Simulation summary

- Nb2WTiO8 (Pm), +1.6% biaxial strain in the (001) plane, other dimensions held: DFT (r2SCAN) mean distance to the nearest neighbour 2.001 Å, shortest distance from Ti to its first shell of neighbours 1.954 Å, longest distance from Ti to its first shell of neighbours 2.047 Å
- Pb3Sn3S5Se (Cm), -4.5% biaxial strain in the (001) plane: DFT-PBEsol (remark: doubtful: the cells may differ in a second way, such as a distortion that only some of them made, so their differences needn't come from the stated change) mean distance to the nearest neighbour 2.774 Å, shortest distance from Sn to its first shell of neighbours 2.628 Å, longest distance from Sn to its first shell of neighbours 3.364 Å
- ordered In0.4Ga0.6N (R3m, #160), [1-100]–[11-20] shear strain: +3%: DFT (r2SCAN) mean distance to the nearest neighbour 1.993 Å, shortest distance from Ga to its first shell of neighbours 1.922 Å, longest distance from Ga to its first shell of neighbours 2.030 Å
- thortveitite-type In2Si2O7, +2% biaxial strain parallel to (001), zero out-of-plane strain: DFT-PBEsol mean distance to the nearest neighbour 1.739 Å, shortest distance from In to its first shell of neighbours 2.159 Å, longest distance from In to its first shell of neighbours 2.289 Å